First-principles data

* Zr2VAl3 (space group R-3m), neutral Zr vacancy, 24-atom cell: r2SCAN (remark: doubtful) mean density of states in a window of roughly ±0.4 eV centred on E_F 0.616 states/eV per atom, DOS spin polarization near E_F 7.30 %, total spin magnetic moment of the cell 4.272 μB, largest on-site spin moment 1.835 μB